formula, space group, theory, phonon free energy at 50 K [meV atom⁻¹], phonon free energy at 100 K [meV atom⁻¹], phonon free energy at 200 K [meV atom⁻¹], phonon free energy at 298 K [meV atom⁻¹], phonon free energy at 600 K [meV atom⁻¹], phonon free energy at 1000 K [meV atom⁻¹]
monoclinic KSbB2O6, No. 9, r²SCAN, 98, 96, 88, 73, -2, -151
Sr7CaRh2O12, R32, r²SCAN, 52, 50, 39, 19, -82, -272
orthorhombic CsTcO4, No. 62, r²SCAN, 61, 55, 33, 4, -123, -346
tetragonal Ba2WS5, No. 107, r2SCAN+rVV10, 32, 27, 5, -27, -169, -415
trigonal CaZn2As2, No. 164, r²SCAN, 27, 23, 3, -29, -170, -416
trigonal V2C, No. 164, r²SCAN, 75, 75, 69, 56, -16, -167
antiperovskite Ti3InN, -, r²SCAN, 48, 46, 33, 11, -97, -298
monoclinic Cu2GeS3, No. 9, r²SCAN, 38, 35, 18, -9, -133, -355